Computed values

- antifluorite Mg<sub>2</sub>Ge: AM05 (remark: without LO-TO splitting) top zone-centre optical mode 268 cm-1
- PbHfO<sub>2</sub>S [No. 123], at a pressure of 6 GPa: PBEsol (remark: without LO-TO splitting) top zone-centre optical mode 507 cm-1